We ran DFT-HSE06 on Ge3N4 (space group I-43d) and found that its calculated widest gap near the Fermi level is 3.291 eV and its calculated gap between filled and empty levels is 3.291 eV.
Measurements on unstrained SrTiO3 (cubic perovskite, Pm-3m) find a band gap of 3.2 eV. When SrTiO3 (space group P4/mmm) (under +1% of biaxial strain in the (001) plane) is calculated with HSE03, the calculated widest gap near the Fermi level is 2.924 eV and the calculated gap between filled and empty levels is 2.924 eV.
We ran HSE06@PBE on a neutral Ge vacancy in Ge3Si3N8 (space group P-6) (42-atom cell) and found that its calculated widest gap near the Fermi level is 2.425 eV, its calculated gap between filled and empty levels is 0.941 eV, its net spin moment of the cell is 4 μB and its largest spin moment on one atom is 0.344 μB.
Experiment gives Ga0.6Al0.4As (alloy, F-43m) a band gap of 1.92 eV (film, 296 K, band-edge photoluminescence peak energy, composition by AES). We ran PBEsol+D3(BJ) on ordered Ga0.6Al0.4As (space group #160) and found that its calculated widest gap near the Fermi level is 0.524 eV and its calculated gap between filled and empty levels is 0.524 eV.